Computed values

SrYPtGa intermetallic (Amm2); WC; formation enthalpy -0.73 eV per atom
YTiSb (yttrium titanium antimonide) (P4/nmm); PET-MAD-S 1.6 (machine-learned potential); formation enthalpy -0.90 eV per atom
InZr6Al intermetallic (P4/mmm); PET-OMat-S (machine-learned potential); formation enthalpy -0.28 eV per atom
MoWSe6 (molybdenum tungsten selenide) (C2/m); r²SCAN+rVV10+SOC; formation enthalpy -0.26 eV per atom